HSEsol+SOC predicts that the (11-20) surface of Sc3Sb2S (P-3m1) (7.8 Å film) has a calculated band-gap energy of 0.0 eV.